Formula & System & Functional & Mean d_O-Ru to the surface prior to the kick [angstrom] & QTAIM charge of the kicked O atom prior to the kick [e] & Average net atomic charge (Bader) per Ru atom bonded to it before the recoil is applied [e] \\
\hline
ruthenium (10$\bar{1}$0) (clean starting surface, added oxygen coverage 13.1 nm⁻²) & recoil ejection of O from the surface, momentum imparted along the outward normal to the topmost atom, O, held to the surface by 2 O-Ru bonds, 0.92 nm² surface cell at 0 K & DFT (r2SCAN) & 1.91 & -0.66 & 0.71 \\